Simulation summary

Compound  Symmetry  System  expt.  Theory  Remark  Result
Cs2TlAgF6  #225  -  -  r2SCAN+rVV10  -  volume 19 Å³/atom
Ru3Al2Si4  #63  -  -  r2SCAN  -  shear modulus 106 GPa; Young's modulus 271 GPa
NaTcO4 (sodium pertechnetate)  #14  -  -  r2SCAN+rVV10, harmonic  -  lowest optical phonon at Γ (negative if imaginary) by r2SCAN 40 cm⁻¹; highest phonon at Γ without the LO shift by r2SCAN 972 cm⁻¹; lowest phonon among the waves that double the cell (negative if imaginary) by r2SCAN 19 cm⁻¹; most imaginary phonon (negative, or 0 if there is none) by r2SCAN 0 cm⁻¹; top of the phonon spectrum by r2SCAN 989 cm⁻¹; mean phonon frequency by r2SCAN 373 cm⁻¹
ZrTi2H4  Fd-3m  -  -  PBEsol  -  net magnetic moment 0.0 μB/atom
Sn2O3 (tin sesquioxide)  #148  -  -  r2SCAN+rVV10  -  density 5.64 g/cm³; energy above competing phases 85 meV/atom; cohesive energy 4.77 eV/atom
ZrPtSn  #189  -  -  r2SCAN  -  formation energy -0.9 eV/atom
K2NaAlO3  #67  -  -  r2SCAN  -  density 2.75 g/cm³; energy above competing phases -10 meV/atom; cohesive energy 4.34 eV/atom
Ac2IrBr  #166  -  -  r2SCAN  -  shear modulus 20 GPa; Young's modulus 53 GPa
BiGeTe3  R-3  -  -  HSE06  -  calculated least direct gap 0.83 eV
Ti3Tc2Sn  #164  -  -  r2SCAN  -  net magnetic moment 0.0 μB/atom
(0001) SmGa2 surface  #191  -  -  r2SCAN  -  surface energy 1.6 J/m2
kaolinite Al2Si2O5(OH)4  -  -  density 2.6 g/cm³ (kaolinite)  r2SCAN+rVV10  -  density 2.65 g/cm³; energy above competing phases 10 meV/atom; cohesive energy 5.53 eV/atom
Li4ZnN2  #71  -  -  AFQMC on cohesion (with the RPA's size correction)  -  cohesive energy by AFQMC 2.93 eV per atom; share of the cohesive energy that comes from correlation 51.3 %
ordered Hf0.5Ti0.5C  #166  -  -  r2SCAN  -  density 9.16 g/cm³; energy above competing phases 47 meV/atom; cohesive energy 7.57 eV/atom; states at Fermi level 0.13 per eV per atom
YMn2Ge2  I4/mmm  (001) surface  -  r2SCAN  -  work function 3.1 eV
BaGa2GeSe6 (BGGSe)  #1  -  -  HSE06  -  net magnetic moment 0.0 μB/atom
MgBeSi2P4  #82  compare: mixture  -  PBEsol  -  volume in PBEsol 18.57 Å³ per atom; formation energy in PBEsol -0.350 eV per atom
Ti2Ta3B6  #38  -  -  r2SCAN  -  shear modulus 230 GPa; Young's modulus 540 GPa
(111) In2SnS surface  #122  -  -  r2SCAN+rVV10  -  surface energy 0.6 J/m2
Ti3O4  #139  -  -  r2SCAN+DMFT at 600 K with a fixed double counting, paramagnetic  -  paramagnet's gap by DMFT 0.0 eV; mass enhancement by DMFT 1.33; electronic heat capacity coefficient γ by DMFT, per formula unit 6.4 mJ/(mol K²); instantaneous local moment by DMFT 1.406 μB; lasting local moment by DMFT 0.11 μB
orthorhombic distrontium silicide  -  -  -  HSE06  -  calculated band gap 0.8 eV
CaNdNiO4  #107  -  -  r2SCAN  4f moments left out  net magnetic moment 0.0 μB/atom
Pr2Pd3P4  #21  -  -  r2SCAN  -  bulk modulus 120 GPa
MnAl5  R-3c  (01-12) surface  -  r2SCAN  -  work function 4.2 eV
SrZrP2  #166  -  -  r2SCAN  -  net magnetic moment 0.0 μB/atom
Ba3MoN4  Pbca  -  -  r2SCAN  -  density 5.44 g/cm³; energy above competing phases -62 meV/atom; cohesive energy 4.95 eV/atom
Ba2MgSeO6  #225  -  -  HSE06  -  calculated least direct gap 2.65 eV
SrSiN2  #14  -  -  r2SCAN  -  bulk modulus 110 GPa
(310) ZnRuO4 surface  #65  -  -  r2SCAN  -  surface energy 0.8 J/m2
SrH(OH)  P4/nmm  -  -  AFQMC on the volume (with the RPA's size correction)  -  bulk modulus by AFQMC 57.5 GPa; volume by AFQMC 11.28 Å³ per atom; correction by AFQMC to the volume -1.4 %
BaMg2O3  #164  -  -  r2SCAN  -  net magnetic moment 0.0 μB/atom
V2OsC  #194  -  -  r2SCAN  -  volume 11 Å³/atom